Calculated properties

At the DFT (r2SCAN) level, an O atom (bonded to 2 In and 1 Zn at 1.86 to 2.06 Å) in amorphous InGaZnO4 (cooled at 270 K/ps) (defect-free, quenched sample 4) (remark: such values missed their lab check; a learned potential made the glass) shows a quadrupole coupling C_Q of ¹⁷O of 5.34 MHz and a field-gradient asymmetry η of 0.31.